First-principles data

Rh4Zn3Sb in I4/mmm, No. 139, (100) surface, 6.5 Å film
functional: DFT-HSE06
work function: 4.6 eV

AgCu4Zn5 in P4/mmm, No. 123, (110) surface, 4.0 Å film
functional: SG4
work function: 4.3 eV

TiPdIn, (10-10) film, about 8 Å thick, with Ga for the outermost In
functional: DFT (LDA)
work function: 5.1 eV

Ti5Co in P6_3/mmc, No. 194, (10-10) surface, 9.4 Å film
functional: DFT-HSE06
work function: 3.8 eV

Zr4Ag in I4/m, No. 87, (110) surface, 15.1 Å film
functional: DFT-PBEsol
work function: 3.5 eV

TiWB2 in Pmc2_1, No. 26, (010) surface, 9.0 Å film
functional: DFT-r2SCAN
work function: 4.5 eV

ReSeTe in F-43m, (001) surface, 15.3 Å film
functional: DFT-PBEsol
work function: 4.7 eV

ZrRhCuIn, (110)-oriented film, about 9 Å thick
functional: DFT-PBEsol
work function: 4.0 eV

MgHfZrPd in P4mm, No. 99, (110) surface, 9.2 Å film
functional: DFT-PBEsol
work function: 3.9 eV

MgLaNi2P2 in P-3m1, No. 164, (11-20) surface, 7.9 Å film
functional: r2SCAN+rVV10
work function: 3.7 eV

MgLa2Y in I-4m2, (100) surface, 12.3 Å film
functional: r2SCAN+rVV10
work function: 3.0 eV

WMo2Cr in F-43m, No. 216, (110) surface, 6.5 Å film
functional: DFT-PBEsol
remark: doubtful
work function: 4.8 eV

Nb4CrSi3 in I4/mcm, No. 140, (101) surface, 10.9 Å film
functional: DFT-PBEsol
work function: 4.2 eV

L12-ordered CoPt3, (111) surface, 6.6 Å film
functional: DFT-PBEsol
work function: 5.5 eV

Y2PtIn in P4/mmm, No. 123, (110) surface, 12.5 Å film
functional: HISS
work function: 3.4 eV

La3Pt3Ge in P-1, No. 2, (010) surface, 10.9 Å film
functional: r2SCAN+SOC
work function: 2.6 eV

BaFeSi3, (100)-oriented film, about 8 Å thick (on the ordered crystal's own axes), with Co for the outermost Fe
functional: DFT-PBEsol
work function: 3.4 eV

BaAu5 in P6/mmm, (10-10) surface, 16.0 Å film
functional: optPBE-vdW
work function: 4.7 eV

Ga2Al in P4/mmm, No. 123, (001) surface, 6.1 Å film
functional: PBEsol+SOC
work function: 4.5 eV

Mn2AuC in R-3m, No. 166, (11-20) surface, 5.8 Å film
functional: DFT-HSE06
remark: doubtful
work function: 4.0 eV

In3NSb2 in I-4m2, No. 119, (100) surface, 4.2 Å film
functional: DFT-PBEsol
remark: doubtful
work function: 4.4 eV

Y6Ga2Al in P-62m, No. 189, (10-10) surface, 20.2 Å film
functional: BEEF-vdW
work function: 3.0 eV

Ti2Ge in I4/mcm, No. 140, (101) surface, 3.9 Å film
functional: DFT-HSE06
work function: 3.9 eV

Hf3TaRh2 in P4/mmm, No. 123, (110) surface, 9.2 Å film
functional: DFT-HSE06
work function: 4.2 eV

NbAu in Cmme, No. 67, (100) surface, 5.4 Å film
functional: MS-PBEl
work function: 4.1 eV

BaGaAl in P4/nmm, No. 129, (100) surface, 8.9 Å film
functional: PBEsol+D3(BJ)
work function: 2.8 eV

Zr2Si in P-62m, (10-10) surface, 19.0 Å film
functional: rMS-RPBEl
work function: 3.4 eV

Sr3Al2Ge2, (010)-oriented film, about 7 Å thick, with Sn for the outermost Al
functional: DFT-r2SCAN
work function: 3.4 eV

SrLaAu3 in Cmcm, No. 63, (001) surface, 4.6 Å film
functional: WC
work function: 3.1 eV

Mg4AgCu in I422, No. 97, (100) surface, 16.2 Å film
functional: v2-sregTM
work function: 3.6 eV

NbCo in P6_3/mmc, No. 194, (10-10) surface, 12.9 Å film
functional: DFT-PBEsol
work function: 4.4 eV

Ir2CoGe4, (110)-oriented film, about 10 Å thick (on the ordered crystal's own axes)
functional: DFT-HSE06
work function: 4.7 eV